Within RPBE, MeSH adsorbed on Ru(0001), with a quarter layer of O in hcp hollows (2×2) (adsorbed without dissociation, 0.99/nm²) is found to have a minimum S-Ru distance between adsorbate S and surface Ru of 2.46 angstrom.